First-principles data

Ge₅S₂Se₂Te (Cm), neutral Te_Se (site 2 of 2), pure-element reservoirs, 30-atom supercell
functional: PET-MAD-S 1.6 (machine-learned potential)
remark: doubtful: it relaxed to a cell whose proportions differ from the given one's by over 8%
formation energy E_f: 0.4 eV

Si8C7Ge (F-43m), neutral C-on-Si antisite (4-fold site), 64-atom cell, from the pure elements
functional: DFT-LDA
remark: doubtful: it includes the strain energy of another functional's geometry
formation energy E_f: 5.2 eV

K₂SrThSe₄ (P2/m), neutral V_Se (next to 3 K, 1 Sr and 2 Th), pure-element reservoirs, 32-atom supercell
functional: r2SCAN+D3(BJ)-ATM
formation energy E_f: 5.2 eV

BaGa2Se2Te2 (Cccm), neutral Ba vacancy, 42-atom cell, from the pure elements
functional: r2SCAN meta-GGA
formation energy E_f: 6.9 eV

NaMoO2 (P-1), neutral Mo-on-Na antisite (site 2 of 2), 32-atom cell, from the pure elements
functional: DFT (PBEsol)
formation energy E_f: 6.8 eV

magnesium sulfide (Pmmn), neutral V_Mg (site 2 of 2), S-rich case, periodic cell with 72 atoms
functional: r2SCAN meta-GGA
formation energy E_f: 3.2 eV

HgGeF₆ (R3̄), neutral Liᵢ, pure-element reservoirs, 32-atom supercell
functional: r2SCAN-L
remark: doubtful: it includes the strain energy of another functional's geometry
formation energy E_f: -3.0 eV

W₂SeTe₃ (P3̄m1), neutral Teᵢ, pure-element reservoirs, 48-atom supercell
functional: r2SCAN+rVV10
remark: doubtful: the cells may differ in a second way, such as a distortion that only some of them made, so their differences needn't come from the stated change
formation energy E_f: 2.5 eV

HfSnS₂Te₂ (P3̄m1), neutral V_Te, pure-element reservoirs, 24-atom supercell
functional: DFT-LDA
remark: doubtful: it includes the strain energy of another functional's geometry
formation energy E_f: 3.2 eV

Ru₃IrCu₂Al₆ (P4/mmm), neutral V_Ru (14-fold site), pure-element reservoirs, 48-atom supercell
functional: r2SCAN meta-GGA
formation energy E_f: 1.6 eV

HfZrS₃Te (P3̄m1), neutral S_Hf, pure-element reservoirs, 36-atom supercell
functional: MS0
remark: doubtful: it includes the strain energy of another functional's geometry
formation energy E_f: 6.9 eV

SnGeSi₂O₈ (P4̄), neutral Ge_Si, pure-element reservoirs, 24-atom supercell
functional: DFT (PBEsol)
formation energy E_f: 3.5 eV

Ni₂Cu₇ (P3̄1m), neutral V_Cu (next to 10 Cu and 2 Ni), Ni-rich case, periodic cell with 27 atoms
functional: HSE06 hybrid DFT
remark: doubtful: it includes the strain energy of another functional's geometry
formation energy E_f: 1.1 eV

UPdSb2 (P4/nmm), neutral Pd vacancy, 32-atom cell, from the pure elements
functional: PET-OMat-S (machine-learned potential)
formation energy E_f: 0.9 eV

GeAl₂O₄ (Ama2), neutral V_O (site 3 of 3), pure-element reservoirs, 42-atom supercell
functional: SevenNet-0 (machine-learned potential)
formation energy E_f: 5.8 eV

Mg₃Y₃AuAgCu (P3), neutral Cu_Mg, pure-element reservoirs, 27-atom supercell
functional: r2SCAN meta-GGA
formation energy E_f: 0.5 eV